Calculated properties

With LDA, we obtain for As-site Si in In₆P₄AsSb (P3m1) (sublattice concentration 1/4) (remark: doubtful: it includes the strain energy of another functional's geometry) an energy of substitution of 1.02 eV.
Calculations on Se substituting for S (site 2 of 2) in Sc4CS3 (I4/mmm) (1 in 12) with r²SCAN+SOC (remark: doubtful: it includes the strain energy of another functional's geometry) yield an energy of substitution of 0.94 eV.